Calculated properties

When Y3Rh2Pd in P4/mmm is calculated with r2SCAN meta-GGA, the plasma frequency is 4.78 eV, the rms Fermi velocity is 5.50 ×10⁵ m/s, the resistivity times mean free path is 13.8 ×10⁻¹⁶ Ω m², the lowest plasma frequency is 4.34 eV, the highest plasma frequency is 5.57 eV and the resistivity times mean free path along best axis is 11.9 ×10⁻¹⁶ Ω m². We ran r2SCAN meta-GGA on Sr2Cu3GaGe4 in P-4m2, #115 and found that its plasma frequency is 4.48 eV, its rms Fermi velocity is 6.68 ×10⁵ m/s, its resistivity times mean free path is 17.6 ×10⁻¹⁶ Ω m², its lowest plasma frequency is 2.64 eV, its highest plasma frequency is 5.16 eV and its resistivity times mean free path along best axis is 13.7 ×10⁻¹⁶ Ω m². When VNi6 in R-3m, #166 is calculated with r2SCAN meta-GGA, the plasma frequency is 2.78 eV, the rms Fermi velocity is 1.80 ×10⁵ m/s, the resistivity times mean free path is 12.7 ×10⁻¹⁶ Ω m², the lowest plasma frequency is 2.54 eV, the highest plasma frequency is 2.89 eV and the resistivity times mean free path along best axis is 12.4 ×10⁻¹⁶ Ω m². When MnCoSi in P-62m is calculated with r2SCAN meta-GGA, the plasma frequency is 3.34 eV, the rms Fermi velocity is 3.00 ×10⁵ m/s, the resistivity times mean free path is 18.7 ×10⁻¹⁶ Ω m², the lowest plasma frequency is 3.26 eV, the highest plasma frequency is 3.49 eV and the resistivity times mean free path along best axis is 11.5 ×10⁻¹⁶ Ω m².